r²SCAN run on TlCdVO4 (space group R3) finished: formation energy = -1.85 eV per atom
r²SCAN+rVV10 run on BiGaO3 (space group P4mm) finished: formation energy = -1.74 eV per atom
HSE06 run on rhombohedral Ra2BaPoO6 (space group R-3) finished: formation energy = -2.00 eV per atom
PBE run on tetragonal YCr4Al8 (space group I4/mmm) finished: formation energy = -0.23 eV per atom
r²SCAN run on YbPt2 (space group P6/mmm) finished: formation energy = -0.98 eV per atom
r²SCAN run on Ca5Mg4In (space group P4/m) finished: formation energy = -0.19 eV per atom
r²SCAN+U run on trigonal YFe2O6 (space group P-31m) finished: formation energy = -1.93 eV per atom
r²SCAN+U run on trigonal Fe4O(BO3)3 (space group P3) finished: formation energy = -2.08 eV per atom